Simulation summary

Formula, Symmetry, System, Functional, "Near-Fermi-level density of states (DOS, window half-width ≈ 0.4 eV) [states/eV per atom]", Spin polarization near E_F [%], net μ_spin per cell [Bohr magnetons], Largest local spin magnetic moment μ_spin [Bohr magnetons]
CuMn₂Se₄, I4₁/amd, "Pt_Mn defect, on 1 of 8 sublattice sites", r2SCAN, 0.370, 87.17, 25.01, 3.918